Computed values

At the r²SCAN level, a Ga atom (bonded to 5 O; 3.65 Å from the defect) at interstitial H (charge -1; as H on metal; nearest metals Ga at 1.7 Å, Zn at 1.8 Å, Zn at 2.1 Å, Zn at 3.3 Å and Ga at 3.7 Å) in amorphous InGaZnO₄ with a low mass density of 5.53 g cm⁻³ (remark: not checked against measurements; a learned potential made the glass; usually not the lowest form at this charge; includes a lasting rearrangement of the glass; without the cell's charged background, about 0.2 eV higher per unit of positive charge; with the core hole its sign may differ) shows a Ga 1s BE shift (initial state only) vs. mean Ga BE of the defect-free film of 0.34 eV and an initial-state contribution to the Ga 1s binding energy shift, referenced to the same atom with no defect present of -0.18 eV.